At the PBEsol ΔSCF on r²SCAN+rVV10 geometries level, a surface O atom (bonded to 2 Ga, and to Mo of the adsorbate; 0.2 Å below the adsorbate-free surface's top heavy atom) beside reacted MoF6 (split into F4Mo (on Ga and O) and 2 × F (on Ga)) on clean β-Ga2O3(010) slab (coverage 0.73 × 10¹⁴ cm⁻²) (remark: its lab check passed, but had no case like this; the surface is metastable, as it has a lower form; other products may be lower; less sure, as electrons probably drifted into a level that the hole pulls down) shows an O 1s core-level binding energy (CLBE, from the surface's pre-adsorption vacuum level, aligned to one measured peak) of 537.68 eV and a XPS chemical shift of O 1s from the substrate component of 1.25 eV.
According to r²SCAN ΔSCF on r²SCAN+rVV10 geometries, a surface O atom (bonded to 2 Al, and to W of the adsorbate; 0.1 Å below the adsorbate-free surface's top heavy atom) beside reacted WF6 (split into F5W (on Al and O) and F (on Al)) on clean amorphous Al2O3 surface (coverage 0.90 × 10¹⁴ cm⁻²) (remark: its lab check passed, but had no case like this; one small patch, and a learned potential made the glass; other products may be lower) has an O 1s core-level binding energy (CLBE, from the surface's pre-adsorption vacuum level, aligned to one measured peak) of 538.01 eV, a XPS chemical shift of O 1s from the substrate component of 1.14 eV, an initial-state O 1s chemical shift referenced to the substrate signal of 1.66 eV and a screening component of the substrate-referenced oxygen 1s binding-energy shift of -0.52 eV.
At the HSE06 ΔSCF on r²SCAN+rVV10 geometries level, an O atom (bonded to C; 3.0 Å above the adsorbate-free surface's top heavy atom; one of 3 alike) of intact adsorbed Mo(CO)6 on bare (001) surface of monoclinic HfO2 (coverage 0.95 × 10¹⁴ cm⁻²) (remark: its lab check passed, but had no case like this; the surface is metastable, as it has a lower form; a bond of the surface opens) shows an O 1s core-level binding energy (CLBE, from the surface's pre-adsorption vacuum level, aligned to one measured peak) of 538.40 eV and a XPS chemical shift of O 1s from the substrate component of 2.36 eV.
At the PBEsol ΔSCF on r²SCAN+rVV10 geometries level, a surface O atom (bonded to H and Zn, and to Sn of the adsorbate; accepting an H bond from O, donating an H bond to O; 0.7 Å above the adsorbate-free surface's top heavy atom) beside the adsorbed product of the step O-Sn(iPr)(NMe2)2* + H2O → O-Sn(iPr)(NMe2)(OH)* + HNMe2 (earlier: Sn(iPr)(NMe2)3 binds at O-H and loses NMe2 as HNMe2) on hydroxyl-terminated wurtzite ZnO(0001) with bridging OH at a surface density of 5.6 nm⁻² (coverage 0.92 × 10¹⁴ cm⁻²) (remark: its lab check passed, but had no case like this; the slab has an unscreened polarization field; the slab's own field lowers the top's lines by roughly 0.2 eV against the substrate's; the product may have lower forms) shows an O 1s core-level binding energy (CLBE, from the surface's pre-adsorption vacuum level, aligned to one measured peak) of 534.29 eV and a XPS chemical shift of O 1s from the substrate component of 0.77 eV.
According to PBEsol ΔSCF on r²SCAN+rVV10 geometries, a surface O atom (bonded to H and Si, and to Al of the adsorbate; donating an H bond to O; level with the adsorbate-free surface's top heavy atom) beside the adsorbed product of the step O-AlMeCl* + O3 → O-AlCl(CH2-OOOH)* (earlier: AlMe2Cl monomer binds at O-H and loses Me as CH4) on α-cristobalite SiO2(101) surface with 4.9 single silanol groups per nm² (coverage 0.61 × 10¹⁴ cm⁻²) (remark: its lab check passed, but had no case like this; the product may have lower forms) has an O 1s core-level binding energy (CLBE, from the surface's pre-adsorption vacuum level, aligned to one measured peak) of 539.29 eV and a XPS chemical shift of O 1s from the substrate component of 1.35 eV.